Formula; Symmetry; System; Theory; V/N [Å³/atom]
orthorhombic IrCuAl2; Cmme; uniaxial strain ∥ [010]: -1.6%; r2SCAN meta-GGA; 13.2
orthorhombic K2TeI2Br2; Amm2; -; DFT (PBEsol); 39.4